Simulation summary

compound & case & theory & remark & result \\
\hline
an O vacancy with 2 N in place of 2 O beside it near the interface of amorphous Al2O3 on amorphous InGaZnO4 & 2.0 Å into the amorphous Al2O3 from interface 1 & HSE06 hybrid DFT & one site in one model; a metastable level; the glass itself may hold the carrier; includes a wider rearrangement of the stack; this method missed its lab check & transition level above valence band of amorphous InGaZnO4 (+3/+2) 1.69 eV; transition level above valence band of amorphous InGaZnO4 (+2/+1) 1.68 eV \\
V_O + N near the interface of a-SiO$_{2}$ on a-InGaZnO$_{4}$ & in the amorphous InGaZnO$_{4}$, 2.2 Å away from interface 1 & HISS & one site in one model; a metastable level in HSE06; the glass itself may hold the carrier; includes a wider rearrangement of the stack; the same calculation in HSE06 missed its lab check & transition level above valence band of amorphous InGaZnO4 (+2/+1) 3.07 eV \\
O interstitial near the amorphous HfO$_{2}$/amorphous InGaZnO$_{4}$ interface & on the a-InGaZnO$_{4}$ side, 1.4 Å from interface 1, bonds: 1 O at charge +2, 1 Ga and 3 Zn at charge -2 & HISS & one site in one model; a metastable level in HSE06; the glass itself may hold the carrier; includes a wider rearrangement of the stack; the defect moves or rebonds away from this site; the same calculation in HSE06 missed its lab check & transition level above valence band of amorphous InGaZnO4 (0/-1) 3.19 eV \\